Within DFT (r2SCAN), Ca8Si19O40F12 in P1 is found to have an electronic permittivity of 2.30, a lowest optical vibration at Γ of 28 cm⁻¹ and a highest vibration at Γ, with the longitudinal shift of 1239 cm⁻¹.
Experiment gives BaTiO3 (P4mm) an electronic permittivity of 5.8 (from n squared). Within DFT (r2SCAN), rhombohedral barium titanium oxide is found to have an electronic permittivity of 5.25, a lowest optical vibration at Γ of 170 cm⁻¹, a highest vibration at Γ, with the longitudinal shift of 708 cm⁻¹ and a mean frequency of the polar vibrations of 224 cm⁻¹.
PbSiTe3 in Cmc2_1 was studied in DFT (r2SCAN), where its electronic permittivity equals 10.07.
Within DFT (r2SCAN), Mg5ScAl7Si5N18 in P1 is found to have an electronic permittivity of 4.28, a lowest optical vibration at Γ of 126 cm⁻¹ and a highest vibration at Γ, with the longitudinal shift of 1030 cm⁻¹.